DFT results

We ran PBEsol on Y4PdCu2Zn (R-3m) and found that its formation enthalpy is -0.42 eV per atom.
When Ta4SnC2As (P-6m2) is calculated with PBEsol, the formation enthalpy is -0.56 eV per atom.
We ran SevenNet-0 (machine-learned potential) on MoAu₃ (Pmmn, No. 59) (remark: doubtful: it relaxed to a cell whose proportions differ from the given one's by over 8%) and found that its formation enthalpy is 0.20 eV per atom.
We ran r2SCAN+rVV10 on TiFeCoGe (F4̄3m, No. 216) (fixed CrFeCoGe cell) and found that its computed band gap is 0.00 eV.
When LuC₂ (C2/c, No. 15) is calculated with PBEsol, the density is 8.853 g/cc, the average nearest-neighbor distance is 1.633 angstrom, the lattice constant a is 6.005 angstrom, the b-axis length is 3.932 angstrom, the c is 6.522 angstrom and the conventional-cell β is 104.2 degrees. When LuC2 (I4/mmm) is measured, the density is 8.728 g/cm³ (X-ray).
When Sr2UCu2S5 (C2/m) (+2% uniaxial strain along [001]) is calculated with r2SCAN, the net magnetic moment μ is 0.20 μB/atom.
We ran B3LYP on KRbNaHoF₆ (P4₂/mmc, No. 131) and found that its maximum site-projected spin moment is 3.913 μB.
When Ba₅Cd (C2/m, No. 12) is calculated with PBEsol, the cell volume per atom is 50.2 Å^3/atom.
When Cu₃GaTe₄ (I4̄2m, No. 121) is calculated with PET-OMat-S (machine-learned potential), the cell volume per atom is 26.7 Å^3/atom.
When LaMnAl₆ (P4/mmm, No. 123) (ferromagnetic (100) sheets with alternating magnetization) is calculated with PBEsol, the computed band gap is 0.00 eV.
We ran r2SCAN on YPt₂Pb (P6₃/mmc, No. 194) and found that its cell volume per atom is 21.1 Å^3/atom.
We ran PBEsol on VMnFeGa (F4̄3m, No. 216) (uniaxial strain ε = +1.2% along [111]) and found that its density of states within about 0.2 eV of the Fermi energy is 0.696 states/eV per atom, its ⟨v_F⟩ is 1.921 10⁵ m/s, its degree of spin polarisation around E_F is -81.85 %, its maximum site-projected spin moment is 0.823 μB, its magnetocrystalline anisotropy energy (MAE, easy axis positive) is 0.002 meV atom⁻¹ and its K_MCA (> 0 for an easy axis) is 0.029 MJ/m³.
When MnFePt₃Ni₃ (C2/m, No. 12) is calculated with PBEsol, the net magnetic moment μ is 1.19 μB/atom.
When TaWMoS₆ (Cm, No. 8) (under biaxial strain of -1% in the (001) plane) is calculated with r2SCAN+D3(BJ), the density of states within about 0.2 eV of the Fermi energy is 0.291 states/eV per atom, the strain energy is 1.945 meV atom⁻¹ and the average in-plane stress (σ_xx + σ_yy)/2 (tensile > 0) is -1.569 GPa.
When ordered Cd₀.₅Zn₀.₅S₀.₇₅Se₀.₂₅ (P3m1, No. 156) (fixed Mg₂Zn₂S₃Se cell) is calculated with HSE03, the computed band gap is 2.33 eV.
We ran PBEsol+DMFT on Mn₄CoAl₅ (P4/mmm, No. 123) (under biaxial strain of +1% in the (001) plane) and found that its largest persistent d-electron local moment in the paramagnet is 2.556 μB and its max. instantaneous d moment is 2.960 μB.